DFT results

DFT-PBE run on ZnCdCu2F8 (space group Cmme) finished: ΔHf = -1.8 eV per atom
DFT-PBE run on Fe₂CoPd (space group P4/mmm), -4.5% biaxial strain in the (001) plane, other dimensions held finished: lowest ω_opt(Γ) (< 0 if imaginary) = 132.3 cm⁻¹